crystal; space group; theory; remark; relative energy E_rel (reference: I-4m2 structure) [meV/atom]
SnSi2; Fm-3m; LAK; doubtful: it includes the strain energy of another functional's geometry; 922.0
2H-SiGe; -; GFN1-xTB (tight binding); -; -410.6
O4 Ti1 V1; Imm2; r²SCAN; doubtful: it includes the strain energy of another functional's geometry; -15.23